DFT results

| Crystal | Space group | System | Method | Magnetic moment [μ_B/atom] |
|---|---|---|---|---|
| Nb₂MoCo | P4/mmm, #123 | [001] axis strained uniaxially by +3.6% | PBEsol+SOC | 0.28 |